DFT results

Au substituting for Si at the Σ5 (210)[001] symmetric tilt grain boundary in diamond-cubic Si, charge 0, GB area of 0.99 nm² per solute atom; HSE06 hybrid DFT (remark: not checked against measurements); ΔE_seg for the most stable segregation site, bulk Si substitutional reference (negative = attractive): -0.84 eV